Computed values

Task: estimate the PET-OMat-S (machine-learned potential) result for Pb2AuNi in P-3m1.
Answer: energy of formation 0.00 eV per atom

Q: What does PET-OMAD-S (machine-learned potential) give for In2Al2N3Sb in C2?
A: The energy of formation is -0.28 eV per atom.

Task: estimate the OFR2 result for Ta2WRu in Fm-3m.
Answer: energy of formation -0.28 eV per atom

Q: What does PET-OMat-S (machine-learned potential) give for Ni5Pd in P-6m2?
A: The energy of formation is 0.08 eV per atom.

Task: estimate the rVV10 result for Pt3ZrS4Se4 in P3m1.
Answer: energy of formation -0.61 eV per atom

Q: What does DFT (r2SCAN) give for CdAgPdBa in R3m?
A: The energy of formation is -0.42 eV per atom.

Task: estimate the DFT (PBEsol) result for KCsGeCl6 in F-43m.
Answer: energy of formation -1.48 eV per atom

Task: estimate the AM05+SOC result for NaSrBa2 in F-43m.
Answer: energy of formation 0.08 eV per atom

Q: What does optB88-vdW give for AlSr3O4F in I4/mcm (remark: doubtful: it includes the strain energy of another functional's geometry)?
A: The energy of formation is -3.43 eV per atom.

Q: What does DFT (r2SCAN) give for Ag2PbSe2 in I4/mmm?
A: The energy of formation is -0.26 eV per atom.

Task: estimate the DFT (r2SCAN) result for AlIn5P4Sb2 in P3m1.
Answer: energy of formation -0.30 eV per atom

Task: estimate the DFT (PBEsol) result for W4TiSc in F-43m.
Answer: energy of formation 0.05 eV per atom

Task: estimate the DFT-LDA result for TiIrAgGa in F-43m.
Answer: energy of formation -0.40 eV per atom

Q: What does hybrid DFT (HSE06) give for Ga5AuZr3 in P-62m (remark: doubtful: it includes the strain energy of another functional's geometry)?
A: The energy of formation is -0.53 eV per atom.

Q: What does mBEEF give for Ti2WSi6 in C222?
A: The energy of formation is -0.39 eV per atom.

Task: estimate the hybrid DFT (HSE06) result for Sn3Ge2CPb2 in R3m.
Answer: energy of formation 0.54 eV per atom